{"compound": "MgZnO₂", "space_group": "No. 166", "method": "DFT (PBE)", "remark": "doubtful: it includes the strain energy of another functional's geometry", "total energy with respect to the Cmmm (form 1) structure [meV/atom]": 24.24}